InCuO (P2/c, #13)
functional: GGA-PBEsol
lattice constant a: 4.733 Å
lattice constant b: 6.709 Å
lattice constant c: 6.560 Å
density: 6.366 g/cm³
mean distance to the nearest neighbour: 1.975 Å
β of the conventional cell: 103.2 °

K2PbSiTe4 (C2/m, #12), under biaxial strain of +1.5% in the (001) plane
functional: GGA-PBE
lattice constant a: 17.09 Å
lattice constant b: 4.279 Å
lattice constant c: 7.810 Å
density: 4.892 g/cm³
mean distance to the nearest neighbour: 3.057 Å
shortest distance from Te to its first shell of neighbours: 2.784 Å

Rb3B2V3O12 (P31m, #157)
functional: PBE+U
lattice constant a: 8.254 Å
lattice constant c: 5.426 Å

Na4Li3Mn5O12 (C2/m)
functional: PBE+U
lattice constant a: 5.210 Å
lattice constant b: 9.085 Å
lattice constant c: 10.61 Å
β of the conventional cell: 101.4 °

BaSr2V3O9 (C222_1, #20)
functional: PBE+U
lattice constant a: 5.682 Å
lattice constant b: 9.717 Å
lattice constant c: 13.87 Å

Ti3AlC2 (titanium aluminum carbide 312) (P6_3/mmc, #194), under biaxial strain of -2% in the (0001) plane
functional: r²SCAN
lattice constant a: 3.011 Å
lattice constant c: 18.81 Å
density: 4.378 g/cm³
mean distance to the nearest neighbour: 2.213 Å
shortest distance from Al to its first shell of neighbours: 2.884 Å
longest distance from Al to its first shell of neighbours: 3.011 Å
observed: unstrained Ti3AlC2 (P63/mmc): a = 3.07, c = 18.58 Å (polycrystal); unstrained Ti3AlC2 (hexagonal MAX phase, P63/mmc): density = 4.25 g/cm³ (theoretical density)

ordered AlP0.8As0.2 (I-4, #82), uniaxially strained by +2.4% along [001]
functional: r²SCAN
lattice constant a: 8.650 Å
lattice constant c: 5.641 Å
density: 2.626 g/cm³
mean distance to the nearest neighbour: 2.384 Å
shortest distance from Al to its first shell of neighbours: 2.376 Å
longest distance from Al to its first shell of neighbours: 2.450 Å

ordered TiSi0.5Ge0.5 (Pmmm, #47), under biaxial strain of -0.5% in the (001) plane
functional: GGA-PBE
lattice constant a: 3.644 Å
lattice constant b: 3.764 Å
lattice constant c: 4.494 Å
density: 5.292 g/cm³
mean distance to the nearest neighbour: 2.619 Å
shortest distance from Ge to its first shell of neighbours: 2.619 Å